First-principles data

| Crystal | Space group | Case | Theory | Remark | Result |
|---|---|---|---|---|---|
| Hf5ScC6 | C2/m, #12 | (010) surface, 4.9-Å-thick slab | HSE12s | - | calculated band gap 0.00 eV |
| Pd5Se | C2/m, #12 | (010) surface, 8.7-Å-thick slab | HISS | doubtful: it includes the strain energy of another functional's geometry | γ_surf 0.98 J/m2 |